DFT results

r²SCAN+rVV10 gives the reaction SiH3* → SiH2* + H* (decomposition of an adsorbed fragment; the group's H moves to a surface Si atom that is three or more bonds from its site, and its Si atom bonds to a surface Si atom that is two bonds from its site) at the two atoms of one dimer (Ge-SiH3 and Ge-H) on Si(001)-(2×1), bare except at the reaction site (2.36 nm² surface cell) (remark: a bare dimer is flat rather than buckled in some state) a zero-point correction to the activation barrier of -0.11 eV and a zero-point correction to the reaction energy of 0.01 eV.
r²SCAN+rVV10 gives the etch step (*O)3Ge(OH) + HF(g) → (*O)3GeF + H2O(g) (HF replacing OH; Ge in place of the reacting Si atom) on hydroxylated (101) face of α-cristobalite (SiO2) bearing 4.9 Q³ silanols per nm² (1.63 nm² surface cell) a zero-point correction to the activation barrier (from the adsorbed state) of -0.07 eV, a zero-point correction to the transition-state energy (relative to the separated reactants) of 0.02 eV, a zero-point correction to the adsorption energy before reaction of 0.09 eV and a zero-point correction to the reaction energy (from the separated reactants to the separated products) of 0.00 eV.
r²SCAN+rVV10 gives the etch step *NH2 + *NH → *N + NH3(g) (NH3 forming from NH2 and a neighbouring NH; once the site has reacted with 3 HCl) on bare AlN(10-10) (0.93 nm² cell) (remark: the initial surface may have a lower form) a zero-point correction to the activation barrier of -0.17 eV and a zero-point correction to the reaction energy (to the separated products) of -0.15 eV.
r²SCAN+rVV10 predicts that the etch step (*Si)2(*SiBr)SiBr + H(g) → Si-H-Si, with the radical bridging the two atoms whose bond has parted (H• breaking the Si-Si back bond) on Si(100)-(2×1), with one Br on each dimer atom (1.18 nm² cell) (remark: the saddle covers only a later part of the step) has a zero-point correction to the activation barrier (from the start of the path) of -0.01 eV and a zero-point correction to the transition-state energy (relative to the separated reactants) of 0.15 eV.
r²SCAN+rVV10 gives the ligand transfer F* + Hacac → acac* + HF, which hands acac to a top Hf atom (originally bonded to 5 F and 1 O) on amorphous HfO2 surface with an F coverage of 6.7 nm⁻² (1.19 nm² surface cell) (remark: one patch of a glass that a learned potential made; the saddle may be that of another motion; the surface is metastable, as it has a lower form) a zero-point correction to the activation barrier (from the adsorbed state) of -0.02 eV and a zero-point correction to the transition-state energy (relative to the separated reactants) of 0.01 eV.
r²SCAN+rVV10 predicts that the reaction N-Hf(NH2)2(NEtMe)* + NH3 → N-Hf(NH2)3* + HNEtMe (co-reactant's ligand exchange; following N-H* + Hf(NEtMe)4 → N-Hf(NEtMe)3* + HNEtMe and then N-Hf(NEtMe)3* + NH3 → N-Hf(NH2)(NEtMe)2* + HNEtMe and then N-Hf(NH2)(NEtMe)2* + NH3 → N-Hf(NH2)2(NEtMe)* + HNEtMe; the grafted Hf is bonded to one NH and one NH2 of the surface) on β-Si3N4 (0001) surface with NH2 and NH densities of 6.0 and 6.0 nm⁻², respectively (1.50 nm² surface cell) has a zero-point correction to the activation barrier (from the adsorbed state) of -0.14 eV, a zero-point correction to the transition-state energy (relative to the separated reactants) of -0.05 eV, a zero-point correction to the adsorption energy before reaction of 0.09 eV and a zero-point correction to the reaction energy (from the separated reactants to the separated products) of 0.07 eV.
r²SCAN+rVV10 gives the etch step HF(g) → F (on 1 Al) + H (on 1 Al and 2 Ni) (HF breaking its H-F bond) on clean NiAl(110) (0.92 nm² surface cell) a zero-point correction to the activation barrier (from the adsorbed state) of -0.14 eV, a zero-point correction to the transition-state energy (relative to the separated reactants) of -0.11 eV, a zero-point correction to the adsorption energy before reaction of 0.03 eV and a zero-point correction to the reaction energy (from the separated reactants to the product) of -0.04 eV.
r²SCAN+rVV10 gives the etch step (*Ge)2GeCl2 → the surface without it + GeCl2(g) (GeCl2 leaving; once the site has reacted with 1 HCl) on Ge(111) with a full layer of Cl, one on each top Ge atom (1.25 nm² surface cell) (remark: includes the strain of a crowded layer) a zero-point correction to the activation barrier of -0.05 eV and a zero-point correction to the reaction energy (to the separated products) of -0.08 eV.
r²SCAN+rVV10 gives the reaction CH3* + H* → CH4(g) (recombinative desorption) at two neighbouring top atoms (Ga-CH3 and Ga-H) on otherwise hydrogen-terminated GaN(0001) surface with one substitutional silicon atom on the nearest same-sublattice top-layer site not bonded to the reaction site (75% H coverage of the top-layer atoms, lateral cell area 1.05 nm²) a zero-point correction to the activation barrier of -0.09 eV.
r²SCAN+rVV10 gives the reaction Al(CH3)3(g) → Al(CH3)2* + CH3* (dissociative adsorption; Al(CH3)2 goes to the As atom and CH3 to the Ga atom) at the two atoms of one dimer (bare Ga and bare As) on clean GaAs(001) with α-type c(4×4) reconstruction (site: central dimer of a block, cell area: 1.28 nm²) a zero-point correction to the activation barrier (from the adsorbed state) of -0.01 eV, a zero-point correction to the transition-state energy (relative to the separated reactants) of 0.07 eV, a zero-point correction to the adsorption energy before reaction of 0.08 eV and a zero-point correction to the reaction energy (from the separated reactants to the product) of 0.08 eV.
r²SCAN+rVV10 predicts that the etch step PF3(g) → F (on 1 Al) + PF2 (on 1 Al and 1 O) (PF3 breaking its P-F bond) on bare α-Al2O3(0001) (1.37 nm² cell) has a zero-point correction to the activation barrier (from the adsorbed state) of -0.02 eV, a zero-point correction to the transition-state energy (relative to the separated reactants) of 0.00 eV, a zero-point correction to the adsorption energy before reaction of 0.02 eV and a zero-point correction to the reaction energy (from the separated reactants to the product) of 0.01 eV.
r²SCAN+rVV10 predicts that the reaction Sn (second layer) + Si (top layer) → Sn (top layer) + Si (second layer) (direct exchange between the top two layers; the two bonded atoms swap places directly, with no adatom or vacancy to help) on H-covered Si(001)-2×1, strained by +3.0% in its plane (2.51 nm² surface cell) has a zero-point correction to the activation barrier of -0.08 eV and a zero-point correction to the reaction energy of -0.03 eV.
r²SCAN+rVV10 predicts that the reaction AlCl3(g) → AlCl2* + Cl* (dissociative adsorption; AlCl2 goes to the Si atom and Cl to the C atom) at an atom of a step's edge and a top atom bonded to it (bare Si and bare C) on otherwise H-covered 4H-SiC(000-1) with bilayer steps (2.62 nm² cell) has a zero-point correction to the activation barrier (from the adsorbed state) of -0.08 eV, a zero-point correction to the transition-state energy (relative to the separated reactants) of -0.02 eV, a zero-point correction to the adsorption energy before reaction of 0.06 eV and a zero-point correction to the reaction energy (from the separated reactants to the product) of 0.03 eV.
r²SCAN+rVV10 gives the reaction H* + H* → H2(g) (recombinative desorption) at the two atoms of one dimer (Si-H and Si-H) on otherwise clean Si(001)-2×1, with one Sb atom just under the site (2.36 nm² cell) a zero-point correction to the activation barrier of -0.10 eV and a zero-point correction to the reaction energy (to the separated products) of -0.16 eV.
r²SCAN+rVV10 predicts that the etch step *NbBr + *Br → NbBr2(g) (the Nb is an adatom, and takes Br from the terrace) on Nb(110) with 3.3 Br per nm² on its terrace (1.23 nm² cell) has a zero-point correction to the activation barrier of 0.00 eV.
r²SCAN+rVV10 predicts that the reaction Te (adatom) + Sb (top layer) → Te (top layer) + Sb (adatom) (an adatom's exchange into the top layer) on GaSb(110) surface without adsorbates (1.58 nm² surface cell) (remark: a structure isn't fully relaxed; its electronic state is in doubt) has a zero-point correction to the activation barrier (from an intermediate) of -0.01 eV.